When a neutral chlorine antisite on the copper site in La₅Cu₄P₄O₄Cl₂ (I4/mmm) (38-atom cell, μ_i = μ_i(pure element)) is calculated with r²SCAN (remark: doubtful: the cell, or its vacuum, may be too small for this result), the E_f is 0.69 eV.

When a neutral vacancy on the oxygen sublattice (site 3 of 8) in ScAlNb₂O₈ (Cm) (36-atom cell, μ_i = μ_i(pure element)) is calculated with optB88-vdW (remark: doubtful: it includes the strain energy of another functional's geometry), the E_f is 6.27 eV.

We ran r²SCAN on a neutral vacancy on the scandium sublattice (next to 2 C and 4 N) in Sc₅CN₄ (I4/m) (30-atom cell, μ_i = μ_i(pure element)) and found that its E_f is 9.25 eV.

We ran r²SCAN on a neutral germanium antisite on the palladium site in PdGeTe (P2₁3) (24-atom cell, μ_i = μ_i(pure element)) and found that its E_f is 1.43 eV.

When a neutral vacancy on the iron sublattice (site 2 of 3) in Li₄NbFe₃O₁₂ (P2) (40-atom cell, μ_i = μ_i(pure element)) is calculated with HSE (remark: not the ground state; doubtful: it includes the strain energy of another functional's geometry), the E_f is 10.03 eV.

When a neutral Ti-on-Ta antisite in Ti2TaFe (P4/mmm) (32-atom cell, from the pure elements) is calculated with GGA-PBEsol, the E_f is -0.09 eV.

We ran DFT-LDA on a neutral vacancy on the germanium sublattice (6-fold site) in ordered Zr₀.₅Ti₀.₅GeO₄ (Cm) (36-atom cell, μ_i = μ_i(pure element)) (remark: doubtful: it includes the strain energy of another functional's geometry) and found that its E_f is 11.93 eV.

We ran r2SCAN+D3(BJ) on a neutral selenium antisite on the sulfur site in NbMoSSe₃ (Pmm2) (24-atom cell, μ_i = μ_i(pure element)) and found that its E_f is 0.47 eV.

When a neutral O interstitial in MgPd14In (P4/mmm) (32-atom cell, from the pure elements) is calculated with r²SCAN, the E_f is 0.34 eV.

When a neutral vacancy on the lanthanum sublattice in LaCuCdAs₂ (P3m1) (45-atom cell, μ_i = μ_i(pure element)) is calculated with r2SCAN+SOC (remark: doubtful: it includes the strain energy of another functional's geometry), the E_f is 5.47 eV.

We ran GGA-PBEsol on a neutral Ga vacancy in Mg2AuGaSe4 (I-42m) (32-atom cell, from the pure elements) and found that its E_f is 3.57 eV.

When a neutral Hf vacancy (site 2 of 3) in Hf10Ge7 (P-31m) (34-atom cell, Ge-rich) is calculated with GGA-PBEsol, the E_f is 1.07 eV.

When a neutral vacancy on the uranium sublattice in UPS (P4/nmm) (24-atom cell, μ_i = μ_i(pure element)) is calculated with PBEsol+D3(BJ)-ATM (remark: doubtful: it includes the strain energy of another functional's geometry), the E_f is 2.97 eV.

When a neutral Te vacancy (site 3 of 4) in InGa4Te7 (Pmn21) (24-atom cell, from the pure elements) is calculated with GGA-PBEsol (remark: doubtful), the E_f is 1.01 eV.

When neutral interstitial calcium in CaC₆ (P6₃/mmc) (Ca-rich case, periodic cell with 42 atoms) is calculated with TPSS (remark: doubtful: it includes the strain energy of another functional's geometry), the E_f is 0.70 eV.

We ran r2SCAN+D3(BJ)-ATM on a neutral vacancy on the scandium sublattice (4-fold site) in YSc₄CuS₈ (R3m) (28-atom cell, μ_i = μ_i(pure element)) and found that its E_f is 7.78 eV.

We ran MACE-MPA-0 (machine-learned potential) on a neutral vacancy on the chromium sublattice in Ca₃CrN₃ (Cmcm) (28-atom cell, μ_i = μ_i(pure element)) and found that its E_f is 3.58 eV.

We ran r²SCAN on a neutral S-on-Se antisite (site 2 of 2) in Cd7S4Se2Te (R3m) (42-atom cell, from the pure elements) and found that its E_f is -0.13 eV.

When a neutral vacancy on the gallium sublattice (site 1 of 3) in Sr₂PtZn₃Ga₄ (P4̄m2) (30-atom cell, μ_i = μ_i(pure element)) is calculated with BEEF-vdW (remark: doubtful: it includes the strain energy of another functional's geometry), the E_f is 0.72 eV.

When neutral boron in an interstitial position in Ba₂Pd₃AuSn₄ (P4̄m2) (30-atom cell, μ_i = μ_i(pure element)) is calculated with PET-OMat-S (machine-learned potential), the E_f is 2.16 eV.

We ran HSE on a neutral vacancy on the arsenic sublattice (site 1 of 2) in La₅YAs₆ (C2/m) (36-atom cell, μ_i = μ_i(pure element)) (remark: doubtful: it includes the strain energy of another functional's geometry) and found that its E_f is 3.53 eV.

We ran r²SCAN on a neutral vacancy on the zinc sublattice in ordered Mg₀.₅Zn₀.₅Se₀.₅Te₀.₅ (R3m) (28-atom cell, μ_i = μ_i(pure element)) and found that its E_f is 3.08 eV.

When a neutral vacancy on the potassium sublattice (site 2 of 2) in K₄Hf₅O₁₂ (P3̄m1) (42-atom cell, μ_i = μ_i(pure element)) is calculated with MACE-MPA-0 (machine-learned potential), the E_f is 3.52 eV.

When a neutral vacancy on the copper sublattice (next to 5 Co and 7 Cu) in RuCo₆Cu₅ (Pm) (48-atom cell, μ_i = μ_i(pure element)) is calculated with GGA-PBEsol, the E_f is 1.52 eV.

When neutral interstitial yttrium in CaYZn₄ (Immm) (24-atom cell, μ_i = μ_i(pure element)) is calculated with r2SCAN+rVV10+SOC, the E_f is 2.15 eV.

When a neutral platinum antisite on the bismuth site in Sr₆PtBi₂ (P6̄2m) (27-atom cell, μ_i = μ_i(pure element)) is calculated with PET-MAD-S 1.6 (machine-learned potential), the E_f is 1.26 eV.

When a neutral O interstitial in SrIn5 (P6/mmm) (36-atom cell, Sr-rich) is calculated with BEEF-vdW (remark: doubtful: it includes the strain energy of another functional's geometry), the E_f is -2.63 eV.

We ran optB86b-vdW on a neutral vacancy on the indium sublattice (site 4 of 6) in In₆PAs₂Sb₃ (Cm) (24-atom cell, μ_i = μ_i(pure element)) (remark: doubtful: it includes the strain energy of another functional's geometry) and found that its E_f is 2.57 eV.

When a neutral vacancy on the platinum sublattice (next to 4 Nb and 8 Pt) in NbPt₆Sn (P4/mmm) (32-atom cell, μ_i = μ_i(pure element)) is calculated with r2SCAN+D3(BJ)-ATM, the E_f is 1.51 eV.

When a neutral Fe vacancy in RuFeP4 (P2/m) (24-atom cell, from the pure elements) is calculated with MACE-MPA-0+D3(BJ) (machine-learned potential), the E_f is 3.80 eV.

We ran GGA-PBEsol on a neutral Al-on-Pd antisite (4-fold site) in La2Pd3CuAl4 (P-4m2) (30-atom cell, from the pure elements) and found that its E_f is 0.90 eV.

When a neutral vacancy on the phosphorus sublattice (next to 6 Ti) in ordered Zr₀.₂₅Ti₀.₇₅Sb₀.₅P₀.₅ (P3m1) (32-atom cell, μ_i = μ_i(pure element)) is calculated with r²SCAN, the E_f is 4.74 eV.